First-principles data

When rhombohedral Al₅As₂Sb₃ (space group R3m, No. 160) is calculated with PET-OMat-S (machine-learned potential), the elastic tensor component C44 is 28.01 GPa, the Voigt-Reuss-Hill Poisson ratio ν_VRH is 0.261, the Vickers hardness (empirical model) is 4.686 GPa, the longitudinal sound velocity v_l (polycrystalline) is 4.945 km s⁻¹, the transverse elastic wave velocity in the polycrystal is 2.811 km s⁻¹ and the Debye temperature from elastic constants is 308.3 K.